1. OH-terminated amorphous SiO2 (4.1 OH nm⁻²), band of the Si-O stretch of O bonded to Hf and Si (mixed with the Si-O stretch of OH bonded to Si; the lower in wavenumber of 2 such; 4 modes per cell) at the reacting site after the step O-H* + (O)2Hf(C5H5)(NMe2)* → (O)3Hf(C5H5)* + HNMe2 (earlier: HfCp(NMe2)3 binds at O-H and loses NMe2 as HNMe2, then the grafted group loses NMe2 as HNMe2 to another O-H), in-plane cell area of 1.5 nm²: DFT (PBEsol) (remark: not checked against measurements; one small patch, and a learned potential made the glass; the product may have lower forms) surface-normal component of the infrared intensity per cell 96 km/mol